Computed values

A15 Nb$_3$Ga | PBEsol | density of states within about 0.4 eV of the Fermi energy 1.242 states/eV per atom
trigonal S4 Ti1 V1 [P$\bar{3}$m1, no. 164], -2.4% biaxial strain in the (0001) plane | LDA | density of states within about 0.4 eV of the Fermi energy 0.470 states/eV per atom
1T-VS2 [P-3m1], Te substituting for S, 1 in 18 | PBE+D3(BJ) | density of states within about 0.4 eV of the Fermi energy 0.612 states/eV per atom
monoclinic C5 Hf3 W3 [Cm, no. 8], Ta atom occupying a Hf lattice site (TaHf) (site 1 of 2), doped with 11.1% tantalum | PBEsol | density of states within about 0.4 eV of the Fermi energy 0.353 states/eV per atom